Computed values

CdZn2Se3 (space group P31m), (10-10) surface, 18.4 Å film by PBEsol => electron affinity 4.3 eV
In2TiO3(100) surface (space group Pnma), film 17.9 angstroms in thickness by HSE06 => electron affinity 3.1 eV
ordered ZrSe1.5Te0.5, 2D sheet by HISS => electron affinity 5.0 eV
ordered BiOBr0.5I0.5, 2D sheet by SOGGA (remark: doubtful) => electron affinity 5.0 eV
FrLiMgTe2(100) surface (space group I-4m2), film 13.9 angstroms in thickness by HSE06 => electron affinity 2.6 eV
GaAl4N2As3(11-20) surface (space group R3m), film 7.3 angstroms in thickness by PBEsol (remark: doubtful: the cells may differ in a second way, such as a distortion that only some of them made, so their differences needn't come from the stated change) => electron affinity 3.7 eV
BPSe4 (space group I-4), (100) surface, 5.6 Å film by HSE06 => electron affinity 4.0 eV
MgNb2S4(001) surface (space group Pnnm), film 6.7 angstroms in thickness by HISS => electron affinity 3.9 eV
TeAsCl (space group P3m1), 2D sheet, 2L by MS0 (remark: doubtful) => electron affinity 3.6 eV
InSn2Te3(11-20) surface (space group P-3m1), film 8.8 angstroms in thickness by HSE06 => electron affinity 4.2 eV
TiPtSe4 (space group C2/m), 2D sheet, number of layers: 1 by rVV10 => electron affinity 4.9 eV
Cs2NiPo2(010) surface (space group Immm), film 8.4 angstroms in thickness by r2SCAN+rVV10 => electron affinity 2.7 eV
ordered BiSbSe1.5Te1.5, 2D sheet by PBEsol => electron affinity 4.9 eV
KCuS (space group Pnma), (001) surface, 9.3 Å film by HISS => electron affinity 2.3 eV
Rb2TeO2F4, slab cut parallel to the (110) plane, ~10 Å thick ({10-10} of the parent hexagonal lattice), outermost Rb replaced by Cs by HISS => electron affinity 1.4 eV
CdCl2-type nickel dioxide, 2D sheet, number of layers: 1 by HSE06+D3 => electron affinity 6.7 eV